Simulation summary

Task: estimate the PBE+D3(BJ) result for zinc-blende InP [F-43m].
Answer: highest zone-centre vibration of the computed cell 321.4 cm⁻¹

Q: What does PET-MAD-S 1.6 (machine-learned potential) give for rock-salt scandium arsenide?
A: The highest zone-centre vibration of the computed cell is 222.7 cm⁻¹.

Task: estimate the PET-OMat-S+D3(BJ) (machine-learned potential) result for MgSiN2 [P3m1].
Answer: highest zone-centre vibration of the computed cell 1033 cm⁻¹

Task: estimate the r²SCAN result for PtAlGa [F-43m, No. 216].
Answer: highest zone-centre vibration of the computed cell 276.0 cm⁻¹ and energy of mixing from PtGa2 and PtAl2 in the Fm-3m structure -8.165 meV/atom

Task: estimate the MACE-MPA-0 (machine-learned potential) result for Na2LiN3C3O3 [Cm, No. 8].
Answer: highest zone-centre vibration of the computed cell 2238 cm⁻¹

Task: estimate the MACE-MPA-0 (machine-learned potential) result for NaLiCu2TiSe4 [P-42m].
Answer: highest zone-centre vibration of the computed cell 348.6 cm⁻¹

Task: estimate the SevenNet-0+D3(BJ) (machine-learned potential) result for Na3LiTa2Nb2O12 [Cm, No. 8].
Answer: highest zone-centre vibration of the computed cell 896.1 cm⁻¹ and energy of mixing from Li2TaNbO6 and Na2TaNbO6 in the Amm2 structure 0.298 meV/atom

Q: What does GFN1-xTB (tight binding) give for Ag2IBr [P4/mmm]?
A: The highest zone-centre vibration of the computed cell is 130.4 cm⁻¹ and the energy of mixing from AgBr and AgI in the Fm-3m structure is -8.585 meV/atom.